## Mo2 Se6 Ti1 (P3m1, #156), -0.5% biaxial strain parallel to (0001)
rVV10 results
lowest ω_opt(Γ) (< 0 if imaginary): 20.22 cm-1

## VRuFe4 (F-43m), on the lattice of TaRuFe4
PBEsol results
remark: doubtful
lowest ω_opt(Γ) (< 0 if imaginary): 115.5 cm-1

## HfZr2Rh (P4/mmm)
r2SCAN results
lowest ω_opt(Γ) (< 0 if imaginary): 105.3 cm-1

## C1 Ge3 Si2 (Imm2, #44), +2.25% [010]/[100] shear strain
r2SCAN results
lowest ω_opt(Γ) (< 0 if imaginary): 106.3 cm-1

## Cu2ZnBr4 (I-42m)
MACE-MPA-0+D3(BJ) (machine-learned potential) results
lowest ω_opt(Γ) (< 0 if imaginary): 47.02 cm-1

## MnCuAl2 (P4/mmm)
PBEsol results
lowest ω_opt(Γ) (< 0 if imaginary): 180.8 cm-1

## In2Ga2P3As (R3m)
PBEsol results
lowest ω_opt(Γ) (< 0 if imaginary): 45.06 cm-1
Tr(κ_L)/3 at 300 K: 26.92 W/(m·K)
lattice contribution to the thermal conductivity normal to the c axis at 300 K: 28.54 W/(m·K)
Tr(κ_L)/3 at 300 K with zero isotopic mass variance: 27.34 W/(m·K)

## Sc2CuSn (P4/mmm)
PBEsol results
lowest ω_opt(Γ) (< 0 if imaginary): 101.1 cm-1

## Al2 S1 Se2 (Cm, #8)
HSE06+D3(BJ) results
lowest ω_opt(Γ) (< 0 if imaginary): 57.67 cm-1

## Ag2 S1 Sc2 Se1 Te2 (P1, #1), keeping the Ag2In2SeSTe2 lattice
HSE06 results
lowest ω_opt(Γ) (< 0 if imaginary): 30.29 cm-1

## Ge1 S4 Sn1 (I-4, #82), +3% biaxial strain parallel to (100)
PET-OMAD-S (machine-learned potential) results
lowest ω_opt(Γ) (< 0 if imaginary): 62.88 cm-1

## Al2 As1 Sb1 (P4/mmm, #123), +1.2% axial strain in the [110] direction
PBEsol results
lowest ω_opt(Γ) (< 0 if imaginary): -66.60 cm-1

## K4InI3Br2 (C2/m), +2% uniaxial strain along [010]
PBEsol results
lowest ω_opt(Γ) (< 0 if imaginary): 16.78 cm-1
mean clamped-ion dielectric constant: 3.487
directionally averaged long-wavelength refractive index: 1.867

## Pb3 Se2 Sn1 Te2 (Fmm2, #42)
MACE-MPA-0 (machine-learned potential) results
lowest ω_opt(Γ) (< 0 if imaginary): -30.83 cm-1

## Br1 K2 O6 Y1 (Fm-3m, #225), keeping the K2YO6I lattice
r2SCAN+D3(BJ)-ATM results
lowest ω_opt(Γ) (< 0 if imaginary): 137.2 cm-1
linear birefringence (e-ray index minus o-ray index): 0.000

## Hg3 La2 Sr1 (P4/mmm, #123), +4.5% [100]/[001] shear strain
PET-MAD-S 1.6 (machine-learned potential) results
lowest ω_opt(Γ) (< 0 if imaginary): 35.86 cm-1

## Se4 Sn2 Te2 Ti1 (C2/m, #12), P = 6 GPa
rVV10 results
lowest ω_opt(Γ) (< 0 if imaginary): 42.15 cm-1

## Cu2 Hg1 Ir1 (P4/mmm, #123), keeping the Cu2IrZn lattice
PBEsol results
lowest ω_opt(Γ) (< 0 if imaginary): 106.1 cm-1

## N2 Zr3 (R-3m, #166)
PBEsol results
lowest ω_opt(Γ) (< 0 if imaginary): 94.09 cm-1

## CdBeZn2O4 (I-42m)
PBE0 results
lowest ω_opt(Γ) (< 0 if imaginary): 126.8 cm-1

## As1 Ba2 P7 (P1, #1)
PET-OMAD-S (machine-learned potential) results
lowest ω_opt(Γ) (< 0 if imaginary): 51.10 cm-1

## Cu2B2STe2Se (C2)
r2SCAN results
lowest ω_opt(Γ) (< 0 if imaginary): 61.76 cm-1

## 4H-SnS2
r2SCAN+D3(BJ) results
lowest ω_opt(Γ) (< 0 if imaginary): 26.53 cm-1

## Cd1 K1 Na1 S2 (P2/c, #13)
r2SCAN results
lowest ω_opt(Γ) (< 0 if imaginary): -88.24 cm-1
mean clamped-ion dielectric constant: 3.290
directionally averaged long-wavelength refractive index: 1.814

## Cl2 S1 Sr2 (P-3m1, #164)
HSE06+D3(BJ) results
lowest ω_opt(Γ) (< 0 if imaginary): 84.23 cm-1

## chalcopyrite AgAlSe2, -1% axial strain in the [001] direction
PBEsol results
lowest ω_opt(Γ) (< 0 if imaginary): 23.84 cm-1

## Hf1 Te4 Ti1 (P2/m, #10), P = 3 GPa
r2SCAN+D3(BJ) results
lowest ω_opt(Γ) (< 0 if imaginary): 81.45 cm-1

## Cu2 S3 Si1 (Cmc21, #36), uniaxial ε_[100] = +2%, ε_⊥ = 0
PBEsol results
lowest ω_opt(Γ) (< 0 if imaginary): 66.60 cm-1
mean clamped-ion dielectric constant: 9.120
directionally averaged long-wavelength refractive index: 3.020

## Cd1 Mg1 Se2 (Cm, #8), P = 1 GPa
r2SCAN results
lowest ω_opt(Γ) (< 0 if imaginary): 36.54 cm-1
mean clamped-ion dielectric constant: 5.167
directionally averaged long-wavelength refractive index: 2.273

## Cu2 Ni1 Sn4 (C2/m, #12), uniaxial ε_[001] = +2%, ε_⊥ = 0
r2SCAN results
lowest ω_opt(Γ) (< 0 if imaginary): 71.54 cm-1

## As3 Sb1 Sn2 Zn2 (C2, #5), -2.4% biaxial strain parallel to (001), zero out-of-plane strain
PET-MAD-S 1.6 (machine-learned potential) results
lowest ω_opt(Γ) (< 0 if imaginary): 61.68 cm-1

## SiO2 (Ibam), -3.6% biaxial strain in the (010) plane, other dimensions held
PBEsol results
lowest ω_opt(Γ) (< 0 if imaginary): -82.88 cm-1
mean clamped-ion dielectric constant: 2.525
directionally averaged long-wavelength refractive index: 1.589
measured: unstrained SiO2 (amorphous): electronic permittivity = 2.13; unstrained SiO2 (quartz, P3121): refractive index = 1.544 (at 589 nm, birefringent)